Task: estimate the r²SCAN shifted to the HSE06 gap result for B2 O6 Rb1 Ta1 [No. 31].
Answer: n(0) 1.73, ion-clamped dielectric constant 2.99, real part of the complex refractive index at 589 nm 1.75, long-wavelength birefringence 0.032, Δn at 589 nm 0.039 and Abbe number 39

Q: What does r²SCAN+rVV10 shifted to the HSE06 gap give for mercury gold telluride (HgAu$_2$Te$_2$) [No. 12]?
A: The n(0) is 3.91, the ion-clamped dielectric constant is 15.3, the real part of the complex refractive index at 589 nm is 4.40, the long-wavelength birefringence is 1.447, the Δn at 589 nm is 0.449 and the energy at which direct absorption first reaches 1 per micrometre is 1.01 eV.

Q: What does r²SCAN+U shifted to the HSE06 gap give for magnesium manganese oxide (Mg$_4$MnO$_5$) [No. 12]?
A: The n(0) is 1.77, the ion-clamped dielectric constant is 3.13, the real part of the complex refractive index at 589 nm is 1.79, the long-wavelength birefringence is 0.003, the Δn at 589 nm is 0.004 and the Abbe number is 51.

Q: What does r²SCAN shifted to the HSE06 gap give for lanthanum copper magnesium sulfide (LaCuMgS$_3$) [No. 11]?
A: The n(0) is 2.54, the ion-clamped dielectric constant is 6.43, the real part of the complex refractive index at 589 nm is 2.77, the long-wavelength birefringence is 0.138, the Δn at 589 nm is 0.208 and the energy at which direct absorption first reaches 1 per micrometre is 2.15 eV.

Q: What does r²SCAN+rVV10 shifted to the HSE06 gap give for potassium indium phosphide (KInP) [No. 12]?
A: The n(0) is 2.81, the ion-clamped dielectric constant is 7.89, the real part of the complex refractive index at 589 nm is 3.38, the long-wavelength birefringence is 0.353, the Δn at 589 nm is 0.586 and the energy at which direct absorption first reaches 1 per micrometre is 1.58 eV.

Q: What does r²SCAN+rVV10 shifted to the HSE06 gap give for RbLi2AcSb2 [P-3m1]?
A: The n(0) is 2.93, the ion-clamped dielectric constant is 8.56, the real part of the complex refractive index at 589 nm is 4.28, the long-wavelength birefringence is 0.073, the Δn at 589 nm is 1.471 and the energy at which direct absorption first reaches 1 per micrometre is 1.90 eV.

Measurements on Ca3SiO5 (R3m) find a refractive index of 1.716 (hexagonal, at 589 nm, along c) and a size of the birefringence of 0.006 (hatrurite, at 589 nm, approximate value, natural mineral).
Q: What does r²SCAN shifted to the HSE06 gap give for rhombohedral alite (tricalcium silicate)?
A: The n(0) is 1.72, the ion-clamped dielectric constant is 2.94, the real part of the complex refractive index at 589 nm is 1.74, the long-wavelength birefringence is 0.001, the Δn at 589 nm is 0.001 and the Abbe number is 51.

Q: What does r²SCAN+rVV10 shifted to the HSE06 gap give for Br1 Pb2 S4 U1 [No. 12]?
A: The n(0) is 2.79, the ion-clamped dielectric constant is 7.76, the real part of the complex refractive index at 589 nm is 3.13, the long-wavelength birefringence is 0.414, the Δn at 589 nm is 0.602 and the energy at which direct absorption first reaches 1 per micrometre is 2.27 eV.

Q: What does r²SCAN+rVV10 shifted to the HSE06 gap give for Nd$_2$B$_6$O$_{10}$(OH)$_4$·H$_2$O [No. 15]?
A: The n(0) is 1.66, the ion-clamped dielectric constant is 2.74, the real part of the complex refractive index at 589 nm is 1.67, the long-wavelength birefringence is 0.026, the Δn at 589 nm is 0.027 and the Abbe number is 75.

Task: estimate the r²SCAN+rVV10 shifted to the HSE06 gap result for C3H12BN [R3m].
Answer: n(0) 1.55, ion-clamped dielectric constant 2.39, real part of the complex refractive index at 589 nm 1.56, long-wavelength birefringence 0.014, Δn at 589 nm 0.014 and Abbe number 66

Q: What does r²SCAN+rVV10 shifted to the HSE06 gap give for vanadium oxytrifluoride [No. 14]?
A: The n(0) is 1.76, the ion-clamped dielectric constant is 3.09, the real part of the complex refractive index at 589 nm is 1.79, the long-wavelength birefringence is 0.193, the Δn at 589 nm is 0.207 and the Abbe number is 34.

Task: estimate the r²SCAN+rVV10 shifted to the HSE06 gap result for copper manganese tin telluride (Cu$_2$MnSnTe$_4$) [No. 121].
Answer: n(0) 3.41, ion-clamped dielectric constant 11.6, real part of the complex refractive index at 589 nm 3.11, long-wavelength birefringence 0.182, Δn at 589 nm 0.293 and energy at which direct absorption first reaches 1 per micrometre 0.85 eV